Computed values

1. monoclinic hafnium dioxide (space group P2_1/c), F_O-F_O, charge -2, on the O site with 3 Hf at 2.04 to 2.14 Å, atom: Hf with 5 O at 2.06 to 2.66 Å and 1 F at 2.25 Å, 1.8 Å from the defect: r2SCAN ΔSCF (remark: such values missed their lab check, which had only other elements; the frozen core may make Hf's shifts 10 to 20% too large) binding-energy shift of the Hf 4f photoemission peak from its position in the defect-free material -2.20 eV, Hf 4f initial-state CLS vs. defect-free bulk -1.15 eV, screening contribution to the Hf 4f binding-energy shift with respect to the pristine crystal -1.05 eV
2. clean (100) surface of TiN, surface Ti atom (bonded to 5 N, and to Cl of the adsorbate; 0.1 Å below the adsorbate-free surface's top heavy atom; one of 3 alike) beside intact adsorbed SiHCl3, adsorbate coverage of 0.86 per nm²: RPBE ΔSCF on r2SCAN+rVV10 geometries (remark: its lab check passed, but had no case like this; at best metastable, as a reacted form is lower) ΔE_B(Ti 2p3/2) relative to the substrate line -0.01 eV
3. amorphous Ta2O5 with 4.7 OH/nm², H2 adsorbed on a full inhibitor layer of butanethiol (bound by BuSH + OH* → C4H9S* + H2O; 3.1 per nm²), lateral cell area: 1.27 nm²: ωB97M-V//r2SCAN+rVV10 (remark: r2SCAN+rVV10 missed its lab check on layers' densities and losses; one patch of a glass that a learned potential made; the slab has a lower form) adsorption energy of the intact molecule, negative when bound -0.10 eV
4. (11-20) 180° domain wall in R3c LiTaO3, Y wall, +1% biaxial strain perpendicular to the polar axis: r2SCAN+rVV10 average length of the bonds formed by Li within a ferroelectric domain 2.165 Å, average length of the bonds formed by Ta within a ferroelectric domain 1.992 Å, l_av(Li), domain wall 2.183 Å, l_av(Ta), domain wall 1.986 Å, mean lithium bond length at the transition state of the moving domain wall 2.153 Å, mean tantalum bond length at the transition state of the moving domain wall 1.986 Å
5. unsupported (010) nanosheet comprising 6 cationic layers of antipolar Pbca-Hf0.5Zr0.5O2, hkl relative to a 10.0 Å × 5.2 Å × 5.1 Å cell, alternating Hf and Zr cation planes, each surface covered with 5 H2O per 51 Å² cell: one-shot HSE06 on r2SCAN+rVV10 orbitals and geometries (remark: not checked against measurements) E − E_ref (ref.: bulk monoclinic P21/c with isolated H2O at 0 K) 21.0 meV per cation, bulk energy of the parent phase with respect to monoclinic P21/c bulk 54.8 meV per cation
6. Ga0.75Sc0.25N (wurtzite), Al content 33.3% of cation sites, σ = 0, single SQS configuration, Ga20Al16Sc12N48: GGA-PBEsol (remark: the same calculation in r2SCAN+rVV10 missed its lab check) ion-clamped dielectric constant perpendicular to c 5.71, electronic contribution-only relative permittivity ε_∞,33, 3 ∥ c 5.94
7. reaction CH3* + O* → CH2* + OH* on the Rh(211) surface: rev-vdW-DF2 (remark: this method missed its lab check) reaction barrier referenced to the separately adsorbed reactants 1.13 eV
8. H-covered Si(001)-2×1, with one P atom just under the site, reaction H* + H* → H2(g) (recombinative desorption) at the two atoms of one dimer (Si-H and Si-H), 2.36 nm² cell: RPBE//r2SCAN+rVV10 (remark: not checked against measurements) reaction energy including product desorption 0.92 eV, energy change of reaction up to the adsorbed products 0.96 eV, E_des (product) -0.04 eV
9. Al0.83Sc0.17N (wurtzite, compensated vacancies, cation sites 4.17% vacant, N sites 4.17% vacant), zero stress, single Al38Sc8N46 SQS, homogeneous polarization switching via the nonpolar h-BN-like phase: r2SCAN+rVV10 V_TS per cation 20.91 Å^3, c/a (TS) 1.303, theoretical VBM–CBM gap (at the transition state) 1.46 eV
10. polar-face SiO2/4H-SiC interface model 3, Si atom (bonded to 4 C at 1.80 to 1.92 Å; 1.8 Å from the defect's centre; 1.3 Å into the 4H-SiC from the interface at the C face (000-1) of 4H-SiC) at a C dangling bond (backed by three Si) (charge -1; 0.7 Å into the 4H-SiC from the interface at the C face (000-1) of 4H-SiC) in a stack: PBEsol ΔSCF on HSE06 geometries (remark: atoms' shifts narrowly missed their lab check; one small model of the interface; the frozen core made Si's shifts 12% too large in test molecules) Si 2p core-level shift (CLS) referenced to the average binding energy inside the 4H-SiC with the defect absent -0.73 eV, Si 2p core-level shift in the initial-state approximation, relative to the average for atoms inside the 4H-SiC in the absence of the defect -0.82 eV, Si 2p CLS, final-state part (ref. mean line inside defect-free 4H-SiC) 0.09 eV
11. isolated Li⁰–Cr⁰ atom pair, lowest electronic state found, classical scattering, repulsive part of the potential, Cr projectile on a stationary Li target, lab-frame energy: scalar-relativistic r2SCAN (remark: not checked against measurements) nuclear contribution to the stopping cross section at 849 eV 271 eV Å², nuclear contribution to the stopping cross section at 2548 eV 393 eV Å², nuclear contribution to the stopping cross section at 8492 eV 524 eV Å², nuclear contribution to the stopping cross section at 25477 eV 575 eV Å²
12. Y2Si2O7 (amorphous), reaction Y-O + H2O → Y-OH + H-O of one molecule with one Y-O bond, at one 2.26 Å bond picked for a low product, with the attacked Y bonded to 8 O, and the leaving O to 1 Si and 2 Y at angles of 98° and 141° to the bond, with the molecule beside it, before it reacts: r2SCAN+rVV10 (remark: a learned potential made the glass; other bonds change too) QTAIM charge of the attacked Y center 2.33 e, Bader charge q(O) of the leaving atom -1.56 e, Bader charge on the O atom of the molecule -1.35 e, Bader effective charge of the H atom that undergoes transfer 0.67 e
13. MoOCl4 on bare C54-phase TiSi2(001), molecularly adsorbed at 0.64 per nm²: r2SCAN+rVV10 (remark: partly dissociated, with a bond stretched by over 18%; the thin slab distorts; the surface is metastable, as it has a lower form; at best metastable, as a reacted form is lower in r2SCAN+rVV10) net charge of the adsorbed species by Bader partitioning -2.09 e, ΔΦ_ads 1.41 eV, absolute net spin population of the adsorbate from Hirshfeld analysis 1.02 μB
14. Co at the Σ7 (111) twist grain boundary in fcc Cu, Cu-site substitution, solute areal density 2.58 nm⁻²: r²SCAN (remark: the solute's site lies off the boundary plane; the solute changed the boundary's structure) shortest Co–Cu interatomic distance 2.52 Å, Bader partial charge on the Co solute 0.19 e, segregation-induced normal expansion of the grain boundary, relative to the undecorated boundary 0.01 Å, cobalt solute magnetic moment 1.84 μB
15. amorphous SiO2 with 4.1 OH/nm², reaction O-H* + AlMe2(OiPr) → O-AlMe2* + iPrOH (AlMe2(OiPr) = isopropoxodimethylaluminium) at a full inhibitor layer of acetic acid (bound by AcOH + OH* → C2H3O2* + H2O; 3.4 per nm²), less one molecule per cell,, cell footprint 1.45 nm², gas pressure set to 10 Pa: transition-state theory on rev-vdW-DF2//r2SCAN+rVV10 (remark: not checked against measurements; one patch of a glass that a learned potential made; the slab has a lower form; with estimated vibrations) log10 of the net rate per site in s⁻¹ at 150 °C, for this reaction in the absence of competing ones 4.4, log10 of the net rate per site in s⁻¹ at 250 °C, for this reaction in the absence of competing ones 4.3, log10 of the net rate per site in s⁻¹ at 350 °C, for this reaction in the absence of competing ones 3.7
16. amorphous ternary oxide containing indium and gallium in a mole ratio of 3 to 1, O atom (bonded to 3 In and 1 Ga at 1.85 to 2.62 Å), melt-quench model no. 3, without defects: r2SCAN with semicore states (remark: such values missed their lab check; a learned potential made the glass) ¹⁷O quadrupolar coupling constant C_Q 4.86 MHz
17. InSb (space group F-43m), in tension along [100], other stresses relaxed: r²SCAN In-Sb bond length (most elongated bond of this type) under a tensile strain of 12.5% 2.899 Å, In-Sb bond length (most elongated bond of this type) under a tensile strain of 15% 2.916 Å, In-Sb bond length (most elongated bond of this type) under a tensile strain of 17.5% 2.934 Å, In-Sb bond length (most elongated bond of this type) under a tensile strain of 20% 2.952 Å, In-Sb bond length (most elongated bond of this type) under a tensile strain of 22.5% 2.972 Å, In-Sb bond length (most elongated bond of this type) under a tensile strain of 25% 2.989 Å
18. Si(100)-(2×1), with one OH and one H on each dimer, and every OH on the same side of the row, band of the Si-O stretch of OH bonded to Si (2 modes per cell) at the reacting site before the step O-H* + Hf(NEtMe)4 → O-Hf(NEtMe)3* + HNEtMe, 1.2 nm² cell: rev-vdW-DF2 mean length of the bonds involved in the stretch 1.685 Å
19. the gas-phase ligand exchange Ir(acac)(CO)2 + SiH2Cl2 → IrH(CO)2 + SiHCl2OC(CH3)(CHC(CH3)(O)), acac: acetylacetonate: transition-state theory with Eckart tunneling on ωB97M-V//ωB97X-D3(BJ) (remark: not checked against measurements) log10 of the per-collision reaction probability at 100 °C in the high-pressure limit -18.0, log10 of the per-collision reaction probability at 200 °C in the high-pressure limit -15.4, log10 of the per-collision reaction probability at 300 °C in the high-pressure limit -13.7, log10 of the per-collision reaction probability at 400 °C in the high-pressure limit -12.5
20. interstitial H atom near the interface of a Si3N4 layer on Si(001), interface 2, 0.3 Å deep in Si, 1 bonded N neighbours when charged +1, 1 bonded Si when charged -1: HSE (remark: one site in one model; a metastable level; the H stays a proton, with its electrons on the stack's own atoms; this method missed its lab check) thermodynamic transition level ε(+1/0) relative to the Si valence band maximum 0.85 eV, thermodynamic transition level (+1/0), energy below the conduction band minimum of Si 0.28 eV, Fermi level above the amorphous Si3N4 VBM at which charge states +1 and 0 have equal formation energy 2.28 eV, E_CBM(a-Si3N4) − ε(+1/0) 2.16 eV, thermodynamic transition level ε(0/-1) relative to the Si valence band maximum 0.32 eV, thermodynamic transition level (0/-1), energy below the conduction band minimum of Si 0.80 eV
21. isolated Ir_ad on Ta(110) (biaxial tension, ε = 3%): r2SCAN+rVV10 closest Ta separation at the energetically most favourable adsorption site 2.46 Å, height above the topmost atom of the clean surface at the most stable adsorption site 1.68 Å, Bader charge at the lowest-energy site -1.25 e, absolute value of the Hirshfeld-projected spin moment on the adatom, most stable site 0.00 μB
22. gas-phase dissociative electron attachment e⁻ + Hf(NH2)(NMe2) → Hf(NMe2) + NH2⁻: ωB97M-V//ωB97X-D3(BJ) (remark: not checked against measurements) thermochemical threshold E_th(0 K) 3.74 eV
23. Sr-doped polar orthorhombic Hf0.5Zr0.5O2 (Pca2₁) with Sr on 3.12% of cation sites and charge-compensating vacancies on 1.56% of O sites, (001) thin film under 0% epitaxial strain, equal biaxial, one Zr16Hf15SrO63 SQS supercell, single-domain, Cartesian 1 along the longest lattice vector of the polar cell, 3 along +P with fluorite as the zero of polarization: r2SCAN+rVV10 (remark: not checked against measurements) second-order elastic constant C44 89 GPa, second-order elastic constant C55 86 GPa, second-order elastic constant C66 120 GPa
24. gaseous Mo(PF3)3⁺, doublet, cation of: tris(trifluorophosphine)molybdenum: ωB97X-D3(BJ) center-to-ligand d_min(Mo–P) 2.266 Å, max. central atom-ligand distance d(Mo-P) 2.293 Å, minimum P-Mo-P angle 84 deg, largest P–Mo–P bond angle 93 deg